Simulation summary

| compound | space group | method | remark | energy of formation [eV per atom] |
|---|---|---|---|---|
| manganese gallate | I-4 | DFT-LDA | - | -1.84 |
| Hg2Zn2STe3 | Pm | OFR2 | doubtful: it includes the strain energy of another functional's geometry | -0.30 |
| C3Nb2W | Cm | optB88-vdW | doubtful: it includes the strain energy of another functional's geometry | -0.24 |
| Na3S2Se2V | Cmm2 | HSE | doubtful: it includes the strain energy of another functional's geometry | -1.06 |
| TiTa2Ge2Si4 | C222 | HSE | doubtful: it includes the strain energy of another functional's geometry | -0.48 |
| YSF | Pnma | DFT-LDA | doubtful: it includes the strain energy of another functional's geometry | -3.20 |
| Ag2CuZn | P4mm | r2SCAN+rVV10 | - | -0.01 |
| Nb2NiTi | P4mm | mBEEF | - | -0.10 |
| Fe2V | Immm | r²SCAN | doubtful | -0.13 |
| ordered Si0.5Ge0.125Sn0.375 | Cmm2 | SevenNet-0 (machine-learned potential) | - | 0.11 |
| ordered Ga0.25Al0.75P0.5As0.5 | R3m | r²SCAN | - | -0.63 |
| GaGe2Mn2Zn | Cmcm | AM05 | doubtful: it includes the strain energy of another functional's geometry | -0.11 |